First-principles data

Eu2SiS4 (P21/m), Lu substituting for Eu (site 2 of 2), 12.5% Lu
functional: DFT (PBEsol)
remark: doubtful
net spin moment of the cell: 48.98 μB
largest spin moment on one atom: 6.828 μB

Ba₂CaMoO₆ (C2/m), (010) facet, film thickness 8.8 Å
functional: DFT (PBEsol)
surface energy: 0.97 J/m2